crystal	space group	system	theory	remark	result
Au-In-Sn compound Au3InSn2	#191	-	HSE06 hybrid DFT	-	density of states within about 0.2 eV of the Fermi level 0.341 states/eV per atom
Nb-W-Ru-Co compound Nb2WRu4Co	#12	-	DFT (PBEsol)	-	density of states within about 0.2 eV of the Fermi level 1.079 states/eV per atom
Pt-Ni compound PtNi7	#187	under uniaxial strain of +0.5% in the [11-20] direction	DFT (PBEsol)	-	net moment 0.60 μB/atom
zirconium tin platinum selenide ZrSnPt2Se8	#12	-	OFR2	doubtful: it includes the strain energy of another functional's geometry	energy of formation -0.66 eV/atom
FeMg4STe4	#82	-	AM05	doubtful: it includes the strain energy of another functional's geometry	energy of formation -0.63 eV/atom
barium strontium calcium sulfide BaSrCa2S8	#89	-	SevenNet-l3i5 (machine-learned potential)	-	elastic constant C44 20.33 GPa; Poisson's ratio (Hill average) 0.281; longitudinal speed of sound in a polycrystal 4.646 km/s; transverse speed of sound in a polycrystal 2.565 km/s; elastic Debye temperature 296.5 K
yttrium chromium silicide YCr2Si2	#139	-	DFT (PBEsol)	-	net moment 0.00 μB/atom
CrAsSiO	#51	-	PBEsol+SOC	-	net moment 0.59 μB/atom
CdAg2SiSeTe3	#39	ordered Cm structure with 42% unlike-atom pairs	rSCAN	doubtful: it includes the strain energy of another functional's geometry	energy of formation -0.26 eV/atom
Gd-Ag-Zn compound Gd2AgZn	#123	(001) plane strained biaxially by -1%	MS-B86bl	-	net moment 3.76 μB/atom
LuSF	#129	-	r2SCAN meta-GGA	-	elastic constant C33 192.2 GPa; elastic constant C44 61.65 GPa; Poisson's ratio (Hill average) 0.273; longitudinal speed of sound in a polycrystal 5.047 km/s; transverse speed of sound in a polycrystal 2.820 km/s; elastic Debye temperature 376.4 K
Lu5CuSe6S2	R3m	-	HSE06 hybrid DFT	-	calculated band gap 2.22 eV
Hf-Au-Ag compound HfAu4Ag	#12	-	HSE06 hybrid DFT	-	density of states within about 0.2 eV of the Fermi level 0.363 states/eV per atom
Bi4GeSe3	#13	-	BEEF-vdW	doubtful: it includes the strain energy of another functional's geometry	energy of formation -0.08 eV/atom
Mn-Fe compound Mn5Fe	#65	-	MEAM (force field)	-	volume 12.4 Å³/atom
C14H14Cl2N2OCd	#2	-	MACE-MPA-0 (machine-learned potential)	doubtful: it includes the strain energy of another functional's geometry	energy of formation -0.28 eV/atom
beta-TaNO	#14	15 GPa	HSE06 hybrid DFT	doubtful	hole mass (harmonic mean over directions) 1.282 m_e
lead cadmium sulfide Pb4CdS5	#139	-	r2SCAN meta-GGA	-	energy of formation -0.67 eV/atom
RhCs2Cl4IBr	#107	-	DFT (PBEsol)	-	net moment 0.11 μB/atom
Co-Fe-Pd-Ni compound Co3FePdNi3	#99	-	DFT (PBEsol)	-	energy of formation 0.04 eV/atom
C6H12N2S4	#2	-	PBEsol+D3(BJ)	-	bulk modulus 19 GPa
SnHgCuAuTe4	#82	-	DFT (PBEsol)	-	calculated band gap 0.00 eV
cesium magnesium cadmium arsenide CsMg2Cd2As3	#47	-	DFT (PBEsol)	-	calculated band gap 0.59 eV
RhNiCu3Al5	P4mm	-1% biaxial strain in the (100) plane	HSEsol	-	density of states within about 0.2 eV of the Fermi level 0.206 states/eV per atom; energy relative to the unstrained cell 0.185 meV/atom; mean in-plane stress, positive in tension -1.196 GPa
Ag-Al compound Ag3Al5	#47	-	MS-PBEl	-	density of states within about 0.2 eV of the Fermi level 0.323 states/eV per atom
B2Sb3N4P	#119	-	PBEsol+D3(BJ)	-	volume 12.9 Å³/atom
Ta-V-Mo compound TaV2Mo3	#139	keeping the TaNb2Mo3 lattice	r2SCAN+SOC	-	density of states within about 0.4 eV of the Fermi level 0.980 states/eV per atom
Fe-Ga-Al compound Fe5Ga2Al	#139	spin polarization neglected	rMS-RPBEl	-	volume 11.3 Å³/atom
Ga3InN2As2	#8	3 GPa	HSE06 hybrid DFT	-	density of states within about 0.2 eV of the Fermi level 0.045 states/eV per atom
AgCuSbO3	#7	10 GPa	HSE06 hybrid DFT	-	lattice constant a 5.985 Å; lattice constant b 5.564 Å; lattice constant c 10.21 Å; density 7.731 g/cm³; mean distance to the nearest neighbour 1.976 Å; shortest distance from Sb to its first shell of neighbours 1.909 Å
dizirconium carbide	#164	keeping the Ti2C lattice	WC	-	density of states within about 0.2 eV of the Fermi level 0.718 states/eV per atom; mean Fermi velocity 3.803 10⁵ m/s
CaMgCoGa2	P4/mmm	-	DFT-LDA	-	density of states within about 0.2 eV of the Fermi level 0.757 states/eV per atom